Ge1 La2 Sb1 (Cmcm) | r²SCAN+rVV10 | Drude plasma energy ħΩ_p: 2.33 eV | rms Fermi velocity ⟨v_F²⟩^(1/2): 3.63 ×10⁵ m/s | λ × ρ<sub>0</sub>: 34.6 ×10⁻¹⁶ Ω m² | lowest plasma frequency ω<sub>p</sub>: 1.89 eV | max. plasma freq.: 2.96 eV | product of resistivity and electron mean free path along the most favourable axis: 20.6 ×10⁻¹⁶ Ω m²
C<sub>7</sub>H<sub>24</sub>NNaO<sub>5</sub>S<sub>2</sub> (P-1) | r²SCAN+rVV10 | average atomic basin volume of sodium from Bader analysis: 8.3 Å^3 | average atomic basin volume of carbon from Bader analysis: 8.7 Å^3 | average atomic basin volume of oxygen from Bader analysis: 19.9 Å^3 | average atomic basin volume of nitrogen from Bader analysis: 10.7 Å^3 | average atomic basin volume of hydrogen from Bader analysis: 4.6 Å^3 | average atomic basin volume of sulfur from Bader analysis: 29.6 Å^3